crystal	symmetry	method	average volume per atom [A^3/atom]
IrCoGeSi	P21, No. 4	DFT-PBE	13
Rb2Cd8As3P3	P2/m	DFT-PBE	27
Ti4Al3Si4Ge	C2, No. 5	DFT-PBE	15
RuPd2NiGe2	P4/nmm, No. 129	DFT-PBE	15